Simulation summary

We ran RPBE on rescaled r2SCAN geometries on a free-standing 0.81 nm thick (112) film of Pt2Si (I4/mmm) (4 atomic layers) (remark: not checked against measurements) and found that its excess energy over the bulk crystal (0 K) is 0.288 eV/atom and its excess energy per nominal surface area (0 K) is 1.19 J/m².

When a free-standing 0.59 nm diameter [100] nanowire of OsAl (Pm-3m) (6 atoms per repeat, as Al3Os3) is calculated with r2SCAN meta-GGA (remark: not checked against measurements; magnetic here, unlike the bulk, perhaps spuriously), the excess energy over the bulk crystal (0 K) is 1.743 eV/atom and the excess energy per nominal surface area (0 K) is 3.04 J/m².

We ran PBEsol on rescaled r2SCAN geometries on an isolated [100] nanowire with a diameter of 1.5 nm, made of Os$_2$Al$_3$ (I4/mmm, tetragonal) (wire stoichiometry Al$_{24}$Os$_{16}$, 40 atoms in the 1D unit cell) (remark: not checked against measurements) and found that its excess energy over the bulk crystal (0 K) is 0.557 eV/atom and its excess energy per nominal surface area (0 K) is 2.45 J/m².

We ran RPBE on rescaled r2SCAN geometries on a free-standing 3.1 nm thick (110) film of ScAl (Pm-3m) (13 atomic layers) (remark: not checked against measurements) and found that its excess energy over the bulk crystal (0 K) is 0.092 eV/atom and its excess energy per nominal surface area (0 K) is 1.16 J/m².

When an isolated 0.51 nm thick (10$\bar{1}$0) slab of Ti (P6$_3$/mmc, hexagonal) (4-atomic-layer slab, Ti-terminated on both sides with an unrelaxed first interlayer spacing of 0.85 Å) is calculated with PBEsol on rescaled r2SCAN geometries (remark: not checked against measurements), the excess energy over the bulk crystal (0 K) is 0.929 eV/atom and the excess energy per nominal surface area (0 K) is 2.24 J/m².

When a free-standing 1.09 nm diameter [0001] nanowire of Cu2Al3 (P-3m1) (32 atoms per repeat, as Al19Cu13) is calculated with RPBE on rescaled r2SCAN geometries (remark: not checked against measurements), the excess energy over the bulk crystal (0 K, surplus atoms referred to Cu metal) is 0.344 eV/atom and the excess energy per nominal surface area (0 K, surplus atoms referred to Cu metal) is 1.00 J/m².

When an isolated 1.13 nm thick (101) slab of W$_2$N (I4$_1$/amd, tetragonal) (18 atomic planes, top and bottom surfaces W-terminated, each truncated 0.94 Å outside the adjacent N/W plane) is calculated with RPBE on rescaled r2SCAN geometries (remark: not checked against measurements), the excess energy over the bulk crystal (0 K) is 0.375 eV/atom and the excess energy per nominal surface area (0 K) is 2.76 J/m².